1. HgTe in F-43m: OFR2 bulk modulus 42 GPa [observed: bulk modulus 43 GPa (zincblende)]
2. RbBa2P5O15 in Pc: DFT-PBE formation energy -2.46 eV/atom